Simulation summary

amorphous In-Ga-Zn-O (In:Ga:Zn = 1:1:4), O atom (bonded to 1 Ga and 3 Zn; 3.53 Å from the defect) at interstitial H (charge -1; as H on metal; nearest metals Zn at 1.7 Å, Zn at 1.8 Å, Zn at 2.4 Å, Zn at 2.6 Å and Zn at 2.6 Å); r²SCAN (remark: such values missed their lab check; a learned potential made the glass; usually not the lowest form at this charge); ¹⁷O NMR quadrupolar coupling parameter C_Q: -2.45 MHz; quadrupole asymmetry parameter η: 0.09
amorphous In-Ga-Zn-O (In:Ga:Zn = 3:1:2), O atom (bonded to 2 In and 1 Ga; 2.35 Å from the defect) at interstitial H (charge -1; as a hydroxyl; nearest metals In at 2.6 Å, In at 2.6 Å, Ga at 2.7 Å, Zn at 2.8 Å and In at 3.1 Å); LAK on r2SCAN geometries (remark: such values missed their lab check; a learned potential made the glass; it may ionize in a larger cell; metals trap two of the electrons, and in HSE06 such forms are almost never as stable as charge +1); ¹⁷O NMR quadrupolar coupling parameter C_Q: 4.47 MHz